- CuIr₂Ti in I4/mmm, #139: PET-OMat-S (machine-learned potential) (remark: without LO-TO splitting) highest phonon wavenumber at q = 0 (without LO–TO splitting) 237 cm^-1
- Zr2Al in P63/mmc, on the lattice of Ti2Al: rev-vdW-DF2 (remark: without LO-TO splitting) highest phonon wavenumber at q = 0 (without LO–TO splitting) 399 cm^-1
- Al₂Ge in P6₃/mmc, #194: rev-vdW-DF2 (remark: without LO-TO splitting) highest phonon wavenumber at q = 0 (without LO–TO splitting) 393 cm^-1
- PdAgAu₆ in Cmmm, #65: PBEsol (remark: without LO-TO splitting) highest phonon wavenumber at q = 0 (without LO–TO splitting) 171 cm^-1
- Zn₂Cu₂CaBa in P-3m1, #164: PET-MAD-S 1.6 (machine-learned potential) (remark: without LO-TO splitting) highest phonon wavenumber at q = 0 (without LO–TO splitting) 176 cm^-1
- CNH6F in R3m, +1.5% biaxial strain in the (0001) plane, other dimensions held: PBEsol+D3(BJ) (remark: without LO-TO splitting) highest phonon wavenumber at q = 0 (without LO–TO splitting) 3013 cm^-1
- NaICl₂ in C2/c, #15: HSE06 (remark: without LO-TO splitting) highest phonon wavenumber at q = 0 (without LO–TO splitting) 271 cm^-1
- CoLaP in I4₁md, #109, (001) in-plane biaxial strain of +0.8%: HSE06 (remark: without LO-TO splitting) highest phonon wavenumber at q = 0 (without LO–TO splitting) 306 cm^-1
- B₆P₂AsSb₃ in P3m1, #156: SevenNet-l3i5 (machine-learned potential) (remark: without LO-TO splitting) highest phonon wavenumber at q = 0 (without LO–TO splitting) 702 cm^-1
- TaMo3Ni2 in Fmm2: HSE06 (remark: without LO-TO splitting) highest phonon wavenumber at q = 0 (without LO–TO splitting) 337 cm^-1
- HgNa₂SiS₄ in I-42m, #121, same cell size and shape as Na₂HgSiSe₄: PBEsol (remark: without LO-TO splitting) highest phonon wavenumber at q = 0 (without LO–TO splitting) 467 cm^-1
- NbLu₂NaO₆ in R3, #146: r2SCAN (remark: without LO-TO splitting) highest phonon wavenumber at q = 0 (without LO–TO splitting) 700 cm^-1